Calculated properties

According to PET-OMAD-S (machine-learned potential), SrTiSb2 in R-3m has a G_VRH of 28.99 GPa, a VRH-averaged elastic modulus E of 73.96 GPa, an elastic stiffness c11 of 88.61 GPa, an elastic stiffness c12 of 28.20 GPa, an elastic stiffness c13 of 43.55 GPa and an elastic stiffness c33 of 88.70 GPa.
According to PBEsol, a (110) slab of ordered Hf0.5Ti1.5Ga in Pmc21 (9.5 Å thick film) has a WF of 3.46 eV.
At the N12 level, the (110) surface of TiNb4 in C2/m (13.0 Å film) shows a WF of 3.74 eV.
According to HSE06, a Ge atom occupying a Si lattice site (Ge_Si) (5-fold site) in Ca2Pd4SnSi3 in P-4m2 (1-in-12 replacement) (remark: doubtful: it includes the strain energy of another functional's geometry) has an energy of substitution of 0.13 eV.
At the PBEsol level, a Cu atom occupying an Ir lattice site (Cu_Ir) in Mo6IrPt in Pm-3 (1-in-4 replacement) shows a DOS within ~0.4 eV of EF of 0.957 states/eV per atom.
At the BLYP level, KTlCl2 in R3m (remark: doubtful) shows a hole conductivity effective mass (directional harmonic mean) of 1.580 m₀.
According to HISS, CaCo4As2 in P42/mnm (remark: doubtful: the cells may be in different spin or electronic states, so their differences needn't come from the stated change) has a largest local spin magnetic moment μ_spin of 1.893 μB.
At the r²SCAN level, a (100) slab of TiNb3C2N2 in I4/mmm (8.8 Å thick film) shows a DOS within ~0.2 eV of EF of 0.495 states/eV per atom.
At the PBEsol+DMFT level, LiSr4Fe3O12 in Im-3m shows a highest long-lived on-site d-electron moment in the paramagnetic (PM) phase of 2.882 μB and a highest instantaneous on-site magnetic moment of the d electrons of 3.151 μB.
According to r²SCAN, a Sn atom occupying a Ge lattice site (Sn_Ge) in CuGePS in R3m (1-in-13 replacement) has a DOS within ~0.4 eV of EF of 0.088 states/eV per atom.
According to r2SCAN+SOC, a neutral missing Ag atom (v_Ag) in Zr2AgIn in I4/mmm (32-atom supercell, elemental reference states) has an energy of formation of 1.74 eV.
At the r²SCAN level, a (101) slab of RbCaCl3 in P4/mbm (8.7 Å thick film) shows an E_vac − E_CBM of 1.86 eV.
According to HSEsol, La5Zn2Sn in I4/mcm has a DOS within ~0.4 eV of EF of 0.904 states/eV per atom.
According to HSE06, a (100) slab of Fe4Pt2Pd2Ni in C2/m (21.5 Å thick film) has a net spin moment of 1.72 μB/atom.
According to r²SCAN, Ir substituting for In in rock-salt InP in Fm-3m (12.5% Ir) has a DOS within ~0.4 eV of EF of 0.550 states/eV per atom.
At the LDA (VWN) level, a (110) slab of Ru2Ir3Zn in P4/mmm (7.6 Å thick film) shows a DOS within ~0.2 eV of EF of 1.163 states/eV per atom.